Calculated properties

compound & symmetry & theory & volume [Å³ per atom] \\
\hline
SiSn & P3m1 & revTPSS & 27.3 \\
CaSe (calcium monoselenide) & P6$_3$/mmc & r2SCAN & 26.6 \\